Task: estimate the r2SCAN result for an O atom (bonded to 3 In; 2.95 Å from the defect) at an O vacancy holding one H (charge -1; as H on metal; the missing O was bonded to 4 In; nearest metals In at 1.9 Å, In at 2.0 Å, In at 2.5 Å, In at 2.7 Å and Ga at 3.6 Å) in amorphous InGaZnO₄ with a low mass density of 5.53 g cm⁻³ (remark: not checked against measurements; a learned potential made the glass; metals trap two of the electrons, and in HSE06 such forms are almost never as stable as charge +1; includes a lasting rearrangement of the glass; without the cell's charged background, about 0.2 eV higher per unit of positive charge; with the core hole its sign may differ).
Answer: O 1s binding energy shift in the initial-state approximation, relative to the O mean in the pristine film -0.84 eV and initial-state oxygen 1s core-electron binding energy minus that of the same atom without the defect -0.55 eV